First-principles data

Within scalar-relativistic LDA, an isolated pair of neutral Ga and Lu atoms (lowest electronic state found, relative to the separate atoms) (remark: not checked against measurements) is found to have an E_int at R = 0.35 Å of 7749.1 eV, an E_int at R = 0.4 Å of 5210.0 eV, an E_int at R = 0.45 Å of 3634.5 eV, an E_int at R = 0.5 Å of 2605.5 eV, an E_int at R = 0.6 Å of 1395.9 eV and an E_int at R = 0.7 Å of 760.1 eV.
an isolated system of one neutral rhodium atom and one neutral lutetium atom (lowest-energy state found, with respect to the isolated atoms) was studied in scalar-relativistic r²SCAN (remark: not checked against measurements), where its E_int at R = 0.8 Å equals 607.5 eV, its E_int at R = 0.9 Å equals 353.8 eV, its E_int at R = 1 Å equals 208.6 eV, its E_int at R = 1.1 Å equals 124.2 eV, its E_int at R = 1.2 Å equals 73.80 eV and its E_int at R = 1.3 Å equals 42.95 eV.
an isolated system of one neutral lanthanum atom and one neutral hafnium atom (lowest-energy state found, with respect to the isolated atoms) was studied in scalar-relativistic ωB97M-V (remark: not checked against measurements; lacks spin-orbit coupling, which matters here), where its E_int at R = 1.1 Å equals 192.7 eV, its E_int at R = 1.2 Å equals 125.4 eV, its E_int at R = 1.3 Å equals 82.43 eV, its E_int at R = 1.4 Å equals 53.87 eV, its E_int at R = 1.5 Å equals 34.91 eV and its E_int at R = 1.6 Å equals 22.29 eV.
an isolated system of one neutral calcium atom and one neutral palladium atom (lowest-energy state found, with respect to the isolated atoms) was studied in scalar-relativistic CCSD(T) (remark: not checked against measurements), where its E_int at R = 1.3 Å equals 28.38 eV, its E_int at R = 1.4 Å equals 17.14 eV, its E_int at R = 1.5 Å equals 9.919 eV, its E_int at R = 1.6 Å equals 5.333 eV, its E_int at R = 1.8 Å equals 0.632 eV and its E_int at R = 2 Å equals -1.184 eV.
Within scalar-relativistic MP2, an isolated pair of neutral Co and Rh atoms (lowest electronic state found, relative to the separate atoms) (remark: not checked against measurements) is found to have an E_int at R = 0.7 Å of 547.3 eV, an E_int at R = 0.8 Å of 309.5 eV, an E_int at R = 0.9 Å of 181.3 eV, an E_int at R = 1 Å of 107.6 eV, an E_int at R = 1.1 Å of 63.18 eV and an E_int at R = 1.2 Å of 36.11 eV.
an isolated system of one neutral copper atom and one neutral krypton atom (lowest-energy state found, with respect to the isolated atoms) was studied in scalar-relativistic MP2 (remark: not checked against measurements), where its E_int at R = 0.35 Å equals 4611.5 eV, its E_int at R = 0.4 Å equals 3190.7 eV, its E_int at R = 0.45 Å equals 2296.2 eV, its E_int at R = 0.5 Å equals 1676.3 eV, its E_int at R = 0.6 Å equals 939.9 eV and its E_int at R = 0.7 Å equals 544.2 eV.
an isolated system of one neutral technetium atom and one neutral iodine atom (lowest-energy state found, with respect to the isolated atoms) was studied in scalar-relativistic PBE0 (remark: not checked against measurements), where its E_int at R = 0.35 Å equals 8702.6 eV, its E_int at R = 0.4 Å equals 5994.7 eV, its E_int at R = 0.45 Å equals 4323.5 eV, its E_int at R = 0.5 Å equals 3218.4 eV, its E_int at R = 0.6 Å equals 1843.7 eV and its E_int at R = 0.7 Å equals 1064.9 eV.
an isolated pair of neutral Al and Si atoms (lowest electronic state found, relative to the separate atoms) was studied in scalar-relativistic MP2 (remark: not checked against measurements), where its E_int at R = 0.125 Å equals 9380.9 eV, its E_int at R = 0.15 Å equals 6915.2 eV, its E_int at R = 0.2 Å equals 4069.9 eV, its E_int at R = 0.25 Å equals 2560.0 eV, its E_int at R = 0.3 Å equals 1704.3 eV and its E_int at R = 0.35 Å equals 1196.8 eV.
an isolated system of one neutral gallium atom and one neutral rhenium atom (lowest-energy state found, with respect to the isolated atoms) was studied in scalar-relativistic PBE0 (remark: not checked against measurements; lacks spin-orbit coupling, which matters here), where its E_int at R = 1 Å equals 171.7 eV, its E_int at R = 1.1 Å equals 108.4 eV, its E_int at R = 1.2 Å equals 69.56 eV, its E_int at R = 1.3 Å equals 44.88 eV, its E_int at R = 1.4 Å equals 29.06 eV and its E_int at R = 1.5 Å equals 18.13 eV.
an isolated pair of neutral Y and Nb atoms (lowest electronic state found, relative to the separate atoms) was studied in scalar-relativistic PBE0 (remark: not checked against measurements; the basis may hold a barely bound electron too tightly), where its E_int at R = 0.35 Å equals 6585.8 eV.
Within scalar-relativistic CCSD(T), an isolated system of one neutral chlorine atom and one neutral nickel atom (lowest-energy state found, with respect to the isolated atoms) (remark: not checked against measurements) is found to have an E_int at R = 0.5 Å of 910.9 eV, an E_int at R = 0.6 Å of 510.9 eV, an E_int at R = 0.7 Å of 277.5 eV, an E_int at R = 0.8 Å of 156.1 eV, an E_int at R = 0.9 Å of 92.17 eV and an E_int at R = 1 Å of 56.69 eV.
Within scalar-relativistic PBE0, an isolated system of one neutral zinc atom and one neutral antimony atom (lowest-energy state found, with respect to the isolated atoms) (remark: not checked against measurements) is found to have an E_int at R = 0.3 Å of 9366.8 eV, an E_int at R = 0.35 Å of 6286.3 eV, an E_int at R = 0.4 Å of 4420.5 eV, an E_int at R = 0.45 Å of 3149.0 eV, an E_int at R = 0.5 Å of 2240.1 eV and an E_int at R = 0.6 Å of 1215.0 eV.